Computed values

| formula | symmetry | functional | result |
|---|---|---|---|
| CoPtNi | P3m1 | EAM (force field) | C44 53.79 GPa; max. Γ phonon freq. (computed cell) 278.0 cm^-1 |
| NbWSe4 | P-6m2 | PBE+D3(BJ) | enthalpy of formation -0.69 eV per atom |